First-principles data

According to r2SCAN+U, CrZrSbO6 (P42nm) (at 600 K) has a lattice thermal conductivity (a) of 7.5 W/(m K), a lattice thermal conductivity (b) of 7.5 W/(m K) and a lattice thermal conductivity (c) of 8.1 W/(m K).
According to r2SCAN+U, In2CoGeO6 (#146) (at 600 K) has a lattice thermal conductivity (a) of 4.6 W/(m K), a lattice thermal conductivity (b) of 4.6 W/(m K) and a lattice thermal conductivity (c) of 4.4 W/(m K).
At the r2SCAN meta-GGA level, SnTiCa2Si2O10 (#2) (at 300 K) shows a lattice thermal conductivity (a) of 2.9 W/(m K), a lattice thermal conductivity (b) of 3.1 W/(m K) and a lattice thermal conductivity (c) of 2.3 W/(m K).
At the r2SCAN meta-GGA level, cubic dipraseodymium trioxide (at 600 K) shows a lattice thermal conductivity of 4.6 W/(m K), an isotopically pure lattice thermal conductivity of 4.7 W/(m K), a lattice thermal conductivity in 100 nm grains of 3.1 W/(m K), a lattice thermal diffusivity of 2.1 mm²/s, an isochoric heat capacity of 2.22 MJ/(m³ K) and a heat capacity weighted anharmonic linewidth percent of frequency of 3.8.
According to r2SCAN meta-GGA, Ca2SnO4 (dicalcium stannate) (#74) (at 300 K) has a lattice thermal conductivity of 13 W/(m K), an isotopically pure lattice thermal conductivity of 13 W/(m K), a lattice thermal conductivity in 100 nm grains of 7.0 W/(m K), a lattice thermal diffusivity of 5.6 mm²/s, an isochoric heat capacity of 2.26 MJ/(m³ K) and a heat capacity weighted anharmonic linewidth percent of frequency of 1.2.
According to r2SCAN meta-GGA, LaBiO4 (P21/c) (at 600 K) has a lattice thermal conductivity of 2.1 W/(m K), an isotopically pure lattice thermal conductivity of 2.1 W/(m K), a lattice thermal conductivity in 100 nm grains of 1.8 W/(m K), a lattice thermal diffusivity of 0.81 mm²/s, an isochoric heat capacity of 2.63 MJ/(m³ K) and a heat capacity weighted anharmonic linewidth percent of frequency of 5.0.
According to r2SCAN+rVV10, Cs2CoS2 (Ibam) (at 300 K) has a lattice thermal conductivity (a) of 0.97 W/(m K), a lattice thermal conductivity (b) of 0.52 W/(m K) and a lattice thermal conductivity (c) of 2.0 W/(m K).
At the r2SCAN meta-GGA level, SnCdK2 (#63) (at 300 K) shows a lattice thermal conductivity (a) of 0.64 W/(m K), a lattice thermal conductivity (b) of 0.72 W/(m K) and a lattice thermal conductivity (c) of 0.94 W/(m K).
At the r2SCAN+rVV10 level, alpha-hafnium nitride bromide (at 600 K) shows a lattice thermal conductivity of 4.3 W/(m K), an isotopically pure lattice thermal conductivity of 4.3 W/(m K), a lattice thermal conductivity in 100 nm grains of 3.4 W/(m K), a lattice thermal diffusivity of 2.3 mm²/s, an isochoric heat capacity of 1.86 MJ/(m³ K) and a heat capacity weighted anharmonic linewidth percent of frequency of 3.8.
At the r2SCAN meta-GGA level, RuSi2 (#64) (at 300 K) shows a lattice thermal conductivity (a) of 21 W/(m K), a lattice thermal conductivity (b) of 20 W/(m K) and a lattice thermal conductivity (c) of 19 W/(m K).
At the r2SCAN meta-GGA level, orthorhombic calcium hafnium oxide (#62) (at 600 K) shows a lattice thermal conductivity (a) of 2.4 W/(m K), a lattice thermal conductivity (b) of 2.7 W/(m K) and a lattice thermal conductivity (c) of 2.8 W/(m K).
According to r2SCAN+U, MoSnCrO6 (#102) (at 300 K) has a lattice thermal conductivity of 23 W/(m K), an isotopically pure lattice thermal conductivity of 24 W/(m K), a lattice thermal conductivity in 100 nm grains of 11 W/(m K), a lattice thermal diffusivity of 8.5 mm²/s, an isochoric heat capacity of 2.72 MJ/(m³ K) and a heat capacity weighted anharmonic linewidth percent of frequency of 0.91.
At the r2SCAN meta-GGA level, BaNb2O11P2 (#167) (at 300 K) shows a lattice thermal conductivity (a) of 1.7 W/(m K), a lattice thermal conductivity (b) of 1.7 W/(m K) and a lattice thermal conductivity (c) of 1.2 W/(m K).
According to r2SCAN meta-GGA, AlN (aluminium nitride) (#160) (at 300 K) has a lattice thermal conductivity (a) of 250 W/(m K), a lattice thermal conductivity (b) of 250 W/(m K) and a lattice thermal conductivity (c) of 190 W/(m K). Measurements on AlN (P63mc) find a thermal conductivity of 260 W/(m K) (ceramic, >99.8% purity). Measurements on AlN (phase not stated) find a thermal conductivity of 180 W/(m K) (ceramic, sintered with 8% Y2O3, yttrium aluminate second phase).
According to r2SCAN meta-GGA, GaZnAgS3 (#8) (at 300 K) has a lattice thermal conductivity of 3.1 W/(m K), an isotopically pure lattice thermal conductivity of 3.1 W/(m K), a lattice thermal conductivity in 100 nm grains of 1.7 W/(m K), a lattice thermal diffusivity of 1.7 mm²/s, an isochoric heat capacity of 1.80 MJ/(m³ K) and a heat capacity weighted anharmonic linewidth percent of frequency of 2.8.
At the r2SCAN meta-GGA level, GaPSeS3 (#1) (at 600 K) shows a lattice thermal conductivity (a) of 2.2 W/(m K), a lattice thermal conductivity (b) of 2.3 W/(m K) and a lattice thermal conductivity (c) of 2.6 W/(m K).